Simulation summary

LaIrGeSi2 in I4mm by r2SCAN meta-GGA => distance between the nearest iridium and silicon atoms 2.38 angstrom, distance between the nearest iridium and germanium atoms 2.47 angstrom, distance between the nearest lanthanum and germanium atoms 3.17 angstrom
Nb3RuIr2 in Cmmm, 193Ir Mössbauer spectrum by r2SCAN meta-GGA => Ir Mössbauer shift δ (w.r.t. Ir metal) 1.30 mm/s
YZnAl in P-6m2 by r2SCAN meta-GGA => mean Bader basin volume V_Bader of Y 16.6 Å³, mean Bader basin volume V_Bader of Zn 25.5 Å³, mean Bader basin volume V_Bader of Al 19.5 Å³
Sc6PN2S3 in C2/m by r2SCAN meta-GGA => absorption cross section per unit volume of a small sphere in water from 400 to 700 nm 15 μm²/μm³, absorption cross section per unit volume of a small sphere in water from 700 to 1350 nm 17 μm²/μm³
Cs3Mo2O6F3 in P63/mmc by r2SCAN meta-GGA => average net Bader charge per Cs atom 0.92 e, average net Bader charge per Mo atom 2.76 e, average net Bader charge per O atom -0.99 e, average net Bader charge per F atom -0.78 e
Sc2N in R-3m by r2SCAN meta-GGA => volume dependence of the magnetic moment, ∂ln m/∂ln V 0.95, K 102 GPa
Ca4Se3S in P2/c by r2SCAN+rVV10 => electron effective mass at 8° from [10−1] 0.40 m_e, electron mass transverse to that direction 0.41 m_e
Tl2Se2O5 in P1 by r2SCAN meta-GGA => mean Bader basin volume V_Bader of Tl 32.8 Å³, mean Bader basin volume V_Bader of Se 17.4 Å³, mean Bader basin volume V_Bader of O 16.7 Å³
C16H20N2O6 in P-1 by r2SCAN with spin–orbit coupling => valence-band spin-splitting energy 0.00 meV, valence-band spin-splitting coefficient α 0.00 eV Å, conduction-band spin splitting Δ_c 0.00 meV, spin-splitting parameter α of the conduction band 0.00 eV Å
ordered Ba0.5Ca2.5Mg2 in P4/mmm by r2SCAN meta-GGA => principal EFG component V_zz at the Ba site -8.87 ×10²¹ V/m², (V_xx − V_yy)/V_zz at the Ba site 0.00, Ba NQCC (absolute value) 50.6 MHz, highest nuclear quadrupole resonance frequency of barium 25.3 MHz
CsTlCaCl6 in P312 by r2SCAN+rVV10 => average net Bader charge per Cs atom 0.90 e, average net Bader charge per Tl atom 1.41 e, average net Bader charge per Ca atom 1.60 e, average net Bader charge per Cl atom -0.65 e
MgFe4(PO4)4 in Pm by r2SCAN+U => E_f -2.27 eV per atom